DFT results

When cubic TiS2 [Fd-3m] (-0.8% uniaxial strain along [001]) is calculated with HSE06, the calculated E_g (direct) is 0.225 eV.

When Mg4HgPbSe4Te2 [Cm] (+1.5% biaxial strain in the (010) plane) is calculated with DD-RSH-CAM, the calculated E_g (direct) is 2.281 eV.

When Hf2TiGeO8 [Cmmm] is calculated with HSE06, the calculated E_g (direct) is 3.374 eV.

When K3GaF6 [I4/m, tetragonal] is calculated with r2SCAN, the calculated E_g (direct) is 7.135 eV.

When Cs3PO2S2 [Imm2, orthorhombic] is calculated with HSE06, the calculated E_g (direct) is 4.252 eV.

When CI3F3Ge [C2/m, monoclinic] (fixed CI3F3Si cell) is calculated with HSE06+D3(BJ), the calculated E_g (direct) is 2.769 eV.

We ran HSE06+D3(BJ) on C17H22B10 [P-1, triclinic] and found that its calculated E_g (direct) is 2.773 eV.

We ran HSE06 on ZnIn2GeN4 [I-42m, tetragonal] and found that its calculated E_g (direct) is 1.610 eV.